Calculated properties

| Compound | Symmetry | System | Functional | Remark | Result |
|---|---|---|---|---|---|
| HfZrO₄ (hafnium zirconate) | Pc | magnesium–yttrium defect pair (MgHf–YHf), polar orthorhombic phase, Hf and Zr in alternate (001) planes, charge 0, spin 1/2, about C1 symmetry, nucleus: Zr with 7 O at 2.06 to 2.27 Å, 2.1 Å from the atom with the most spin | HSE06 | a lower, rearranged state exists; the isotropic part is numerically unsure by about 3 MHz; the isotropic part lacks core polarization | ⁹¹Zr hyperfine interaction tensor eigenvalue closest to zero 7.84 MHz; intermediate-magnitude principal value of the ⁹¹Zr hyperfine tensor 9.12 MHz; largest-magnitude principal value of the ⁹¹Zr hyperfine tensor 10.3 MHz |
| hafnon (hafnium orthosilicate) | - | aluminum–titanium defect pair (AlSi–TiHf), charge 0, spin 1/2, about Cs symmetry, nucleus: O with 1 Al at 1.83 Å, 1 Ti at 2.12 Å and 1 Hf at 2.41 Å, with the most spin | PBEsol on HSE06 geometries | - | isotropic hyperfine parameter a for ¹⁷O -21.1 MHz; ¹⁷O dipolar hyperfine coupling T (A∥ = a_iso + 2T) -77.1 MHz; ¹⁷O quadrupolar coupling constant CQ -7.17 MHz; net unpaired spin inside the atomic Voronoi polyhedron 0.534 electrons |